[hybrid DFT (HSE06)] jeppeite (potassium hexatitanate): calculated E_gap = 4.50 eV; vs lab value: band gap 3.5 eV (powder)
[DFT (r2SCAN)] LaScHfIr2 (I-4m2, no. 119): shortest Ir–Ir bond length = 2.66 Å, Hf–Ir nearest-neighbor distance = 2.69 Å, Sc–Ir nearest-neighbor distance = 2.69 Å, La–Ir nearest-neighbor distance = 3.38 Å